Relaxed structures from a DFT study of the gas-phase oxidative addition Ir(CH2CHCH2)(CO)2 + SiH4 → IrH(CH2CHCH2)(SiH3)(CO)2

They can include metastable forms and fragments. Learned potentials proposed many of the starting structures.

A free molecule (5 C, 9 H, 1 Ir, 2 O and 1 Si atoms, singlet), relaxed in ωB97X-D3(BJ):
18
pbc="F F F"
Ir 0.007 0.198 -0.479
C 0.9 -1.842 -0.981
H 0.051 -2.504 -1.178
H 1.719 -1.915 -1.7
C 1.203 -1.469 0.354
H 2.231 -1.157 0.577
C 0.201 -1.181 1.316
H -0.713 -1.782 1.34
H 0.508 -0.771 2.281
C -1.757 -0.477 -0.837
O -2.812 -0.822 -1.083
C 1.529 1.344 -0.363
O 2.398 2.081 -0.341
H -0.136 0.86 -1.944
Si -1.127 2.031 0.57
H -0.536 3.355 0.222
H -1.102 1.945 2.059
H -2.565 2.107 0.185

A free molecule (5 C, 9 H, 1 Ir, 2 O and 1 Si atoms, singlet), relaxed in ωB97X-D3(BJ):
18
pbc="F F F"
Ir 0.407 0.128 -0.183
C -1.558 -0.747 0.217
H -1.46 -1.616 0.876
H -2.382 -0.079 0.481
C -1.267 -0.914 -1.181
H -1.775 -0.271 -1.905
C -0.148 -1.644 -1.604
H 0.19 -2.518 -1.042
H 0.143 -1.61 -2.657
C 1.22 -1.09 1.115
O 1.673 -1.733 1.937
C 2.006 0.887 -0.881
O 2.941 1.388 -1.298
H -0.319 1.344 -0.973
Si 0.134 1.814 1.471
H 0.955 3.031 1.208
H 0.519 1.352 2.839
H -1.279 2.276 1.58
